Crystal	Space group	Case	Theory	Result	measured
molybdenum borosilicide	I4/mcm	(103) slab	r²SCAN	E$_{surf}$ 3.0 J/m^2	-
wurtzite zinc monoxide	P6$_{3}$mc	-	HSEsol	ion-clamped dielectric constant 3.78; lowest zone-center optical phonon frequency 98 cm-1; frequency of the highest optical mode at the Γ point (LO–TO splitting included) 599 cm-1	electronic permittivity 3.75 (wurtzite)
MoRu3	P-6m2	-	r²SCAN	percentage of the positive CTE contribution offset by negative-Grüneisen modes at 300 K (r2SCAN) 0.00 %; direction-averaged CLTE at 300 K (full QHA with r2SCAN) 7.5 ppm/°C; Young's modulus times the square of the r2SCAN mean linear thermal expansion coefficient at 300 K 20.0 J/(m³ K²)	-
Be$_{2}$SnSiP$_{4}$	I-4	-	r²SCAN	lattice thermal conductivity along the a axis at 300 K from the Boltzmann transport equation with r2SCAN 46.24 W/(m·K); κ$_{L}$ along b at 300 K (r2SCAN, phonon BTE) 46.24 W/(m·K); phonon thermal conductivity along the c axis at 300 K from r2SCAN Boltzmann transport calculations 36.88 W/(m·K); κ-weighted median phonon MFP (r2SCAN, BTE, 300 K) 511.4 nm; Tr(κ$_{L}$)/3 of the isotopically pure material at 300 K (BTE, r2SCAN functional) 47.48 W/(m·K); four-phonon scattering fraction for heat-carrying modes at 300 K from the Boltzmann transport equation with r2SCAN 5.0 %	-
molybdenum diphosphide	Cmc2$_{1}$	-	r²SCAN	λ$_{ep}$⟨(ħω)²⟩ in r²SCAN, including any correction for spin–orbit coupling 218 meV²; r2SCAN logarithmically averaged phonon energy ħω_log, with the spin-orbit coupling correction if any 30.3 meV	-
ZnAlON	Pca21	(010) surface	r²SCAN+rVV10	E$_{surf}$ 1.3 J/m^2	-
orthorhombic zinc tin nitride	Pna2$_{1}$	temperature: 600, carriers: holes, doping: 19	AMSET, without screening, in r²SCAN with spin-orbit coupling	AMSET-calculated hole mobility μ$_{h}$ at 600 K 9 cm²/Vs; p-type Seebeck coefficient S (10¹⁹ cm⁻³, 600 K, AMSET) 481 μV/K; peak thermoelectric power factor (PF) for holes calculated with AMSET at 600 K 16.2 μW/(cm K²)	-
β-chromium orthophosphate	-	-	Boltzmann equation in the hybrid HSE06	HSE06 coherence fraction κ$_{C}$/(κ$_{P}$ + κ$_{C}$) at 300 K 0.84 %; average frequency-normalised phonon broadening at 300 K at the HSE06 level 0.7 %	-
Rb$_{2}$W$_{3}$O$_{9}$(TeO$_{3}$)	P31c	-	TASK	calculated E$_{g}$,dir^TASK − E$_{g}$,fund^TASK 0.00 eV	-
Ag2Ga2TeSe3	C2	temperature: 300	Boltzmann equation in PET-MAD, on a structure that the potential relaxed and DFT didn't	directionally averaged lattice contribution to the thermal conductivity at 300 K (MLFF + BTE) 0.889 W/(m·K); highest principal lattice thermal conductivity at 300 K from the Peierls–Boltzmann equation with a machine-learned force field 1.01 W/(m·K); phonon thermal conductivity κ$_{ph}$ in the direction where it is lowest, from the Boltzmann equation with an ML potential at 300 K 0.82 W/(m·K); ratio of κ$_{L}$ along the most conductive direction to that along the least conductive at 300 K (Boltzmann transport, ML interatomic potential) 1.23; average isotopically pure lattice thermal conductivity at 300 K (BTE, machine-learning potential) 0.89 W/(m·K); average fractional linewidth Γ/ω at T = 300 K from the phonon BTE with an ML potential 4.45 %	-
Ag$_{2}$HgSiTe$_{2}$Se$_{2}$	P1	nonmagnetic calculation	HSEsol	calculated minimum direct band gap 1.31 eV; calculated density 6.43 g cm⁻³	-
WMo4	C2/m	-	r²SCAN	Drude plasma frequency calculated with r2SCAN 8.05 eV; r2SCAN resistivity of a square wire of width 8 nm at 300 K 12.3 uOhm cm; phonon-limited resistivity at 77 K from the Ziman formula (r2SCAN) 0.64 uOhm cm; r2SCAN Drude scattering time τ at 300 K 13.0 fs; phonon-limited temperature coefficient of resistivity α (r2SCAN, 300 K) 0.380 % per K; r2SCAN electrical resistivity anisotropy ratio (max/min) 1.10	-
Ba$_{4}$VN$_{4}$	P-1	temperature: 600, bands: hse06, doping: 19	Boltzmann transport at a constant relaxation time (r²SCAN's bands fitted to HSE06's, with spin-orbit coupling)	CRTA Seebeck coefficient α at 600 K for 10¹⁹ cm⁻³ electron doping -362 μV/K; conductivity mass of electrons (n = 10¹⁹ cm⁻³, T = 600 K) 1.18 m_e; Fermi surface complexity factor at an electron concentration of 10¹⁹ cm⁻³ and 600 K 1.7; (S²σ)_max for electron doping (CRTA, τ = 10 fs, T = 600 K) 18.9 μW/(cm K²); doping-optimised n-type power factor along the most favourable axis at 600 K for a 10 fs scattering time 28.3 μW/(cm K²); n-type power factor anisotropy at 600 K (best-axis peak over worst-axis value at the same doping) 2.2	-
GaAlSb$_{2}$	R3m	-	r²SCAN	bulk modulus B 55 GPa	-
Ta$_{3}$O$_{2}$	Aem2	-	r²SCAN+rVV10	bandwidth of hyperbolic dispersion 0.00 eV; chroma C* 5; lightness L* 76; a* (redness/greenness) 0.00; b* color value (+ yellow, − blue) 5; solar absorptance α$_{s}$ (flat surface) 52 %	-
AgZn$_{2}$InSe$_{4}$	I-42m	-	r²SCAN	mean atomic volume 25 Å^3/atom	-